Computed values

| Compound | Space group | Functional | Median energy of the optical transitions [eV] |
|---|---|---|---|
| As3Be2SbSi2 | C2, No. 5 | r2SCAN | 4.495 |